Simulation summary

crystal; symmetry; method; volume [Å³/atom]
LuV₂O₆; No. 12; GGA-PBEsol; 14.0
Ti3Ru2Al; P4/mmm; GGA-PBEsol; 14.6